{"compound": "Ge₅Te₆", "space_group": "R3̄m, #166", "method": "DFT (PBEsol)", "modulus of elasticity in shear [GPa]": 10, "Young's modulus [GPa]": 28}
{"compound": "ScZr2N3", "space_group": "C2/m", "method": "r2SCAN meta-GGA", "modulus of elasticity in shear [GPa]": 172, "Young's modulus [GPa]": 418}
{"compound": "HfNb3C4", "space_group": "Pm-3m", "method": "r2SCAN meta-GGA", "modulus of elasticity in shear [GPa]": 211, "Young's modulus [GPa]": 512}
{"compound": "columbite-type MgV2O6", "space_group": "Pbcn", "method": "r2SCAN meta-GGA", "modulus of elasticity in shear [GPa]": 67, "Young's modulus [GPa]": 175}
{"compound": "Cu2InBSe4", "space_group": "I-4", "method": "r2SCAN meta-GGA", "modulus of elasticity in shear [GPa]": 32, "Young's modulus [GPa]": 85}
{"compound": "NbO₁₂Sb₆", "space_group": "R3̄, #148", "method": "r2SCAN meta-GGA", "modulus of elasticity in shear [GPa]": 13, "Young's modulus [GPa]": 34}
{"compound": "Zr-In compound Zr₃In", "space_group": "Pm3̄m, #221", "method": "r2SCAN meta-GGA", "modulus of elasticity in shear [GPa]": 55, "Young's modulus [GPa]": 140}
{"compound": "CrB-type NiZr", "method": "r2SCAN meta-GGA", "modulus of elasticity in shear [GPa]": 39, "Young's modulus [GPa]": 107}